{"formula": "Fe3Co2Ni", "sg": "P3m1, trigonal", "case": "(11-20)-oriented surface, film 3.7 angstroms in thickness", "xc": "HISS", "remark": "not the ground state; doubtful: the cells may be in different spin or electronic states, so their differences needn't come from the stated change", "density of states within about 0.2 eV of the Fermi level [states/eV per atom]": 0.102, "spin polarisation near the Fermi level [%]": 90.81}
{"formula": "Ce2O2S", "sg": "P-3m1, trigonal", "xc": "PBEsol", "density of states within about 0.2 eV of the Fermi level [states/eV per atom]": 2.107, "spin polarisation near the Fermi level [%]": 85.83, "largest spin moment on one atom [μB]": 0.760}
{"formula": "BaGa2Si2", "sg": "Cmcm, orthorhombic", "xc": "PBEsol", "density of states within about 0.2 eV of the Fermi level [states/eV per atom]": 0.178, "shear modulus (Hill average) [GPa]": 34.45, "Young's modulus (Hill average) [GPa]": 86.56, "Poisson's ratio (Hill average)": 0.256, "longitudinal speed of sound in a polycrystal [km/s]": 4.599, "transverse speed of sound in a polycrystal [km/s]": 2.633}
{"formula": "UAu2Al2", "sg": "Cmme", "xc": "PBEsol+SOC", "remark": "not the ground state", "density of states within about 0.2 eV of the Fermi level [states/eV per atom]": 1.654, "largest spin moment on one atom [μB]": 1.780, "largest orbital moment on one atom, in size [μB]": 3.134}